tetragonal Y-Ta-Ga compound YTa2Ga4 in I4/mmm, tetragonal; r2SCAN; energy of formation: -0.5 eV per atom
orthorhombic potassium platinum antimonide K2PtSb2 in Cmcm, orthorhombic; optPBE-vdW; energy of formation: -0.5 eV per atom
Sc2InGaN4 in R3m; vdW-DF3-opt2; energy of formation: -1.1 eV per atom
cubic Sc-Zr-Co compound ScZrCo4 in F-43m, cubic; HSE06 (remark: doubtful: it includes the strain energy of another functional's geometry); energy of formation: 0.2 eV per atom
monoclinic Cd2PbSeS2 in Cm, monoclinic; MS1; energy of formation: -0.5 eV per atom
YScAg3 in Cmcm; r2SCAN; energy of formation: -0.3 eV per atom
monoclinic AlGa2PAs2 in Cm, monoclinic; PBEsol; energy of formation: -0.4 eV per atom
trigonal potassium calcium bismuth iodide KCaBiI6 in P312, trigonal; r²SCAN+D3(BJ)-ATM (remark: doubtful: it includes the strain energy of another functional's geometry); energy of formation: -1.5 eV per atom